Simulation summary

formula, system, functional, remark, a_iso(¹¹⁹Sn) [MHz], axial component b of the tin-119 hyperfine tensor (A∥ = A_iso + 2b) [MHz]
cassiterite (stannic oxide), "ruthenium at the tin position, charge 0, spin 1, about D2h symmetry, nucleus: Sn with 6 O at 2.06 to 2.07 Å, 3.7 Å from the atom with the most spin, mean of 4 alike", PBEsol on HSE06 geometries, the isotropic part lacks core polarization, -25.2, 0.52